GGA-PBE predicts that ferroelectric lithium niobate (-1.5% uniaxial strain along [11-20], other dimensions held) has a frequency of the lowest Γ-point optical mode (negative values denote imaginary frequencies) of 145.6 cm-1.
GGA-PBEsol predicts that a 2D sheet of CaCdCl4 (on the lattice of CaZnCl4) has a frequency of the lowest Γ-point optical mode (negative values denote imaginary frequencies) of 53.73 cm-1.
PET-MAD-S 1.6 (machine-learned potential) gives Ge7C (P3m1) a frequency of the lowest Γ-point optical mode (negative values denote imaginary frequencies) of 33.72 cm-1.
GFN1-xTB (tight binding) predicts that SnSi5Ge6 (P3m1) has a frequency of the lowest Γ-point optical mode (negative values denote imaginary frequencies) of 30.45 cm-1.
MACE-MPA-0 (machine-learned potential) gives HfSn2SiO8 (C2/m) a frequency of the lowest Γ-point optical mode (negative values denote imaginary frequencies) of 100.7 cm-1.
SevenNet-0 (machine-learned potential) gives ordered Ga0.5In0.5Sb (P3m1) a frequency of the lowest Γ-point optical mode (negative values denote imaginary frequencies) of 41.34 cm-1.
AM05 gives SiGe (P3m1) a frequency of the lowest Γ-point optical mode (negative values denote imaginary frequencies) of 63.68 cm-1.
PET-OMAD-S (machine-learned potential) predicts that Ti3CN2 (P-3m1) has a frequency of the lowest Γ-point optical mode (negative values denote imaginary frequencies) of 189.4 cm-1.
MACE-MPA-0 (machine-learned potential) gives In4GeO8 (C2/m) a frequency of the lowest Γ-point optical mode (negative values denote imaginary frequencies) of -49.84 cm-1.
PET-OMat-S (machine-learned potential) predicts that Ir2NiCuAl4 (Cmmm) has a frequency of the lowest Γ-point optical mode (negative values denote imaginary frequencies) of 78.15 cm-1.
GGA-PBEsol predicts that AlB2 (P6/mmm) (-3% biaxial strain in the (0001) plane) has a frequency of the lowest Γ-point optical mode (negative values denote imaginary frequencies) of 331.3 cm-1.
SevenNet-l3i5 (machine-learned potential) predicts that PbGeO2 (Cmc21) has a frequency of the lowest Γ-point optical mode (negative values denote imaginary frequencies) of -118.9 cm-1.
r²SCAN gives stannite CuZn2GaS4 a frequency of the lowest Γ-point optical mode (negative values denote imaginary frequencies) of 87.40 cm-1, a mean electronic dielectric constant ε∞ of 6.295 and an isotropically averaged refractive index n(λ → ∞) of 2.509.
MACE-MPA-0 (machine-learned potential) predicts that Lu2ScAlO6 (P4/mmm) has a frequency of the lowest Γ-point optical mode (negative values denote imaginary frequencies) of -264.9 cm-1.
GFN1-xTB (tight binding) gives Ge2Si (Imm2) (at 2 GPa) a frequency of the lowest Γ-point optical mode (negative values denote imaginary frequencies) of 67.28 cm-1.
PET-OMat-S (machine-learned potential) predicts that TiNbCo4Al2 (P4/mmm) has a frequency of the lowest Γ-point optical mode (negative values denote imaginary frequencies) of 165.8 cm-1.
GFN1-xTB (tight binding) gives TaSi3Ge4 (P-43m) a frequency of the lowest Γ-point optical mode (negative values denote imaginary frequencies) of 42.77 cm-1.
PBE+D3(BJ) gives ordered In0.5Ga0.5S (P-6m2) (+4.5% biaxial strain in the (0001) plane, other dimensions held) (remark: doubtful) a frequency of the lowest Γ-point optical mode (negative values denote imaginary frequencies) of 24.92 cm-1.
revPBE gives NaNbS2 (P63/mmc) a frequency of the lowest Γ-point optical mode (negative values denote imaginary frequencies) of 48.47 cm-1.
PET-OMat-S (machine-learned potential) predicts that a sheet of Ga2TeSe (-0.5% biaxial strain in its plane) has a frequency of the lowest Γ-point optical mode (negative values denote imaginary frequencies) of 45.74 cm-1.
CHGNet 0.3.0 (machine-learned potential) gives ordered Ta0.5Nb0.5O2 (Cmmm) a frequency of the lowest Γ-point optical mode (negative values denote imaginary frequencies) of 43.60 cm-1.
Stillinger-Weber (force field) predicts that ordered HgS0.8Se0.2 (R3m) has a frequency of the lowest Γ-point optical mode (negative values denote imaginary frequencies) of 29.59 cm-1.
GGA-PBE predicts that LiAg2 (P-3m1) has a frequency of the lowest Γ-point optical mode (negative values denote imaginary frequencies) of 51.91 cm-1.
MACE-MPA-0 (machine-learned potential) predicts that Si5C3Ge2 (R3m) has a frequency of the lowest Γ-point optical mode (negative values denote imaginary frequencies) of 57.21 cm-1.